Calculated properties

MoTiS4 (space group P-3m1) was studied in LDA, where its density of states N(E) averaged over approximately EF ± 0.4 eV equals 0.228 states/eV per atom.

GeSi7 (space group Amm2) (at 4.5 GPa) was studied in PBEsol, where its longest Si–neighbour distance in the first coordination sphere equals 2.353 angstrom and its relative change in volume ΔV/V0 equals -4.397 %.

Within r²SCAN, RbSr3AsSe2 (space group P4/mmm) (-1% biaxial strain in the (001) plane) is found to have an a-axis lattice constant of 6.434 angstrom, a c lattice constant of 6.165 angstrom, a density ρ of 3.781 g/cm³, an average nearest-neighbor distance of 3.102 angstrom, a d_min(As–first shell) of 3.082 angstrom and a longest As–neighbour distance in the first coordination sphere of 3.217 angstrom.

orthorhombic InGa4P5 (space group #44) (+1.5% strain applied along the [100] axis) was studied in PBE, where its orientationally averaged effective hole mass (harmonic average) equals 0.181 m₀, its ΔE vs. the undeformed cell equals 1.631 meV per atom and its longitudinal stress in uniaxial tension (+) or compression (−) equals 1.783 GPa.

Within PBEsol, ScRuFe2O6 (space group R3) is found to have a V/N of 10.4 Å³ per atom.

Within HSE06@PBE, CsRbSnBr2Cl4 (space group I-4m2) is found to have a theoretical smallest direct gap of 3.181 eV.

Ti2NbN3 (space group C2/m) (C2/m order with 50% unlike pairs) was studied in PBE, where its V/N equals 10.0 Å³ per atom.

Within MACE-MPA-0 (machine-learned potential), tetragonal CaAl2PbO6 (space group #123) is found to have a V/N of 11.0 Å³ per atom.

Within PBEsol+D3, a 2D slab of As4P3I3 (remark: doubtful) is found to have an electron affinity of 4.99 eV.

rhombohedral In2GaAlSe6 (space group #146) was studied in RPBE, where its formation energy from the elements equals -0.56 eV per atom.

Within WC, rhombohedral NiZn (space group #166) (relaxed from the CuPt structure type) is found to have a density of states N(E) averaged over approximately EF ± 0.2 eV of 0.739 states/eV per atom, a mean magnitude of the group velocity on the Fermi surface of 4.347 10⁵ m/s and a ΔE relative to the CsCl-type structure of 132.5 meV per atom.

trigonal CuZnO2 (space group #156) was studied in SevenNet-0 (machine-learned potential), where its GH equals 22.67 GPa, its E_Hill equals 64.09 GPa, its single-crystal elastic constant C11 equals 160.8 GPa, its single-crystal elastic constant C12 equals 123.4 GPa, its single-crystal elastic constant C13 equals 96.69 GPa and its single-crystal elastic constant C33 equals 157.9 GPa.

Within r²SCAN, InAlGa2O6 (space group Cm) (+2.4% uniaxial strain along [100]) is found to have a longest In–neighbour distance in the first coordination sphere of 2.046 angstrom and a mean transverse strain ε_trans of -3.229 %.

Within PBE, SrRuO3 (space group Imma) is found to have a density of states N(E) averaged over approximately EF ± 0.2 eV of 0.389 states/eV per atom and a spin polarization near the Fermi level of -52.47 %.

Within PBEsol, AuAg2Cu2In7 (space group P2) (-3% biaxial strain in the (001) plane) is found to have a density of states N(E) averaged over approximately EF ± 0.4 eV of 0.350 states/eV per atom and an average in-plane stress (tensile positive) of -3.334 GPa.

Within LDA, Mg3ZnO4 (space group Pm-3m) (remark: doubtful) is found to have a lowest optical-branch frequency at the BZ center (negative for an imaginary mode) of 189.5 cm-1.